Simulation summary

When Al4Ru2PtCo [P4mm] (keeping the CoPtNi2Al4 lattice) is calculated with HSE03, the DOS within ~0.2 eV of E$_F$ is 0.319 states/eV per atom.

When Mn$_2$Zn$_2$N [P4/mmm] is calculated with MGGAC, the calculated energy gap is 0.00 eV.

When W$_2$VS$_3$Se$_3$ [Cm] (under biaxial strain of -1.5% in the (100) plane) is calculated with mBEEF, the DOS within ~0.2 eV of E$_F$ is 0.380 states/eV per atom.

When ScCu2Co [P4/mmm] (on the lattice of ScIr2Co) is calculated with DFT-PBEsol, the average nearest-neighbor distance is 2.692 Å and the average distance from the Cu site to its 12 nearest neighbors is 2.702 Å.